MnFeNi4 (C2/m, #12) by DFT (r2SCAN) → states at the Fermi level 0.59 per eV per atom
Cu5Zn (C2/m, #12) by DFT (r2SCAN) → elastic constant (C46) 0.3 GPa
PdCu4Zn (C2/m) by DFT (r2SCAN) → colour CIELAB (L*) 84, colour CIELAB (a*) 2, colour CIELAB (b*) 6, colour CIELAB (C*) 6
AgCuGe2Te4 (Fmm2, #42) by r²SCAN+rVV10 → wavelength (dip in reflectance) 530 nm, reflectance (dip in reflectance) 33 %